Computed values

crystal & space group & case & functional & remark & result \\
\hline
gaseous Mo(C6H6)2⁺ & - & doublet, cation of: bis(benzene)molybdenum & ωB97X-D3(BJ) & - & Mo partial atomic charge (Hirshfeld) 0.43 e; Hirshfeld charge on each benzene ligand 0.29 e; Hirshfeld atomic spin population of molybdenum 0.85; Hirshfeld spin population on each benzene ligand 0.08 \\
β-Si3N4 & - & Sn incorporated on the Si sublattice, in its lowest form at each charge & HSE & not checked against measurements & relaxation volume in charge state -2 with the Fermi level at the valence band maximum 10.1 Å3; relaxation volume for q = -2, EF at the CBM 5.7 Å3; strain derivative of the defect formation energy, dE_f/dε, for biaxial tension in the (001) plane, q = -2, EF at the VBM -343 meV/%; dE_f/dε for uniaxial stress ∥ [100] (ε > 0 in tension, q = -2, EF = E_VBM, min. over orientations) -239 meV/%; maximum strain derivative of the defect formation energy over orientations, uniaxial tension along [100], charge state -2, Fermi level at the VBM 28 meV/% \\
amorphous In-Ga-Zn oxide (In:Ga:Zn = 3:1:1) & - & H atom (of a hydroxyl; nearest O at 1.005 and 1.50 Å; its O has Zn at 2.14 Å (which has 4 O), In at 2.16 Å (6 O), In at 2.22 Å (6 O)) at interstitial H (charge -1; as a hydroxyl; nearest metals Zn at 2.5 Å, Ga at 2.5 Å, Zn at 2.5 Å, In at 2.6 Å and In at 2.8 Å) & r²SCAN & such values missed their lab check, which had only other elements; a learned potential made the glass; it may ionize in a larger cell; metals trap two of the electrons, and in HSE06 such forms are almost never as stable as charge +1; includes a lasting rearrangement of the glass & C_Q(²H) 0.177 MHz; electric-field-gradient (EFG) asymmetry η 0.06 \\
orthorhombic Ta-Rh compound TaRh2 & Pnma, orthorhombic & r2SCAN structure, axes b < a < c & HSE06 + Boltzmann transport with a constant mean free path & the same calculation in r2SCAN missed its lab check & ordinary Hall coefficient R0 at 295 K in a weak field parallel to a (negative for electron-like carriers) 2.30 ×10⁻¹⁰ m³/C; ordinary RH (B ∥ b, B → 0, 295 K) 11.9 ×10⁻¹⁰ m³/C; 295 K low-field ordinary Hall coefficient (B along c, electrons negative, holes positive) 12.4 ×10⁻¹⁰ m³/C; ordinary Hall coefficient R0 in the weak-field limit at 295 K, averaged over directions (negative for electron-like carriers) 8.87 ×10⁻¹⁰ m³/C \\